First-principles data

compound, theory, remark, excess energy of H on a substitutional site over the most favorable H configuration there [eV], "relative energy of interstitial H, referenced to the most stable H state there [eV]"
hydrogen grain boundary diffusion in fcc iridium at the Σ9 (114)[1-10] symmetric tilt GB, RPBE, the same calculation in r2SCAN missed its lab check, 0.79, 0.00